Crystal  Space group  Case  Theory  Remark  Result
BaSr$_2$CoSi$_2$O$_8$  P$\bar{3}$m1, no. 164  -  r2SCAN+rVV10  -  m$_h$* (harmonic average over directions) 4.096 m_0; maximum atom-resolved spin moment 2.668 μB
V$_4$CrMo$_3$  Fmmm, no. 69  -  HSE06  -  cell volume per atom 13.7 Å3/atom
tin sesquiselenide  C2/m, no. 12  -  HSE12s  -  calculated VBM–CBM gap 0.00 eV
Nb$_2$WB$_6$  R$\bar{3}$m, no. 166  -  r2SCAN  -  cell volume per atom 9.1 Å3/atom
HfSnO$_4$  I4$_1$/amd, no. 141  -  HSE06  -  frequency of the lowest Γ-point optical mode (negative values denote imaginary frequencies) 82.78 cm⁻¹
Nb$_4$B$_2$SnS  P$\bar{6}$m2, no. 187  -  PET-OMat-S (machine-learned potential)  -  formation energy -0.65 eV atom⁻¹
Rb$_2$AuH$_5$  I4mm, no. 107  +1.2% biaxial strain in the (001) plane  r2SCAN  without LO-TO splitting  highest optical phonon frequency at Γ 2074 cm⁻¹
BaCu$_2$Al  P6$_3$/mmc, no. 194  -  HSE06  without LO-TO splitting  highest optical phonon frequency at Γ 291 cm⁻¹
ZrSi$_4$C$_2$Ge$_3$  Imm2, no. 44  -  HSE06  -  density of states within about 0.2 eV of the Fermi energy 0.265 states/eV per atom
InAl$_3$P$_3$Bi  P3m1, no. 156  at 3 GPa  LDA  -  density of states within about 0.2 eV of the Fermi energy 0.115 states/eV per atom
ordered In$_{0.4}$Al$_{0.6}$P$_{0.4}$As$_{0.6}$  R3m, no. 160  -  HLE17  -  m$_h$* (harmonic average over directions) 0.285 m_0
cubic cadmium sulphide  F$\bar{4}$3m, no. 216  -2% uniaxial strain along [001]  LDA  -  ΔE vs. the undeformed cell 0.851 meV atom⁻¹; uniaxial tensile stress (negative in compression) -0.542 GPa